Computed values

a-Si3N4 surface at coverages of 4.3 nm⁻² for NH2 and 4.3 nm⁻² for NH, etch step (*N)SiF3 + HF(g) + NH3(g) → *NH + NH3(g) + SiF4(g) (HF breaking the last Si-N back bond, with NH3 as the proton's relay; once the site has reacted with 2 HF), Si site, reactant r(Si-F) = 1.57, 1.58, 1.59 Å and r(Si-N) = 1.68 Å, rupture of the 1.68 Å bond, A_cell = 1.16 nm²
functional: r2SCAN+rVV10
remark: its edge-sharing tetrahedra may be unusually reactive; one patch of a glass that a learned potential made; one site of one small amorphous model; the reference surface relaxed to a lower form; the surface is metastable, as it has a lower form
ZPE(separated products) − ZPE(separated reactants): 0.09 eV

gaseous SO2(OH), name: hydroxodioxosulfur
functional: binary-encounter-Bethe (BEB) theory on G0W0 levels//ωB97X-D3(BJ)
remark: not checked against measurements
electron-impact ionisation rate coefficient for Maxwellian electrons at kT = 2 eV: 5.7e-17 m³/s
electron-impact ionisation rate coefficient for Maxwellian electrons at kT = 3 eV: 6.7e-16 m³/s
electron-impact ionisation rate coefficient for Maxwellian electrons at kT = 5 eV: 5.8e-15 m³/s
electron-impact ionisation rate coefficient for Maxwellian electrons at kT = 10 eV: 3.9e-14 m³/s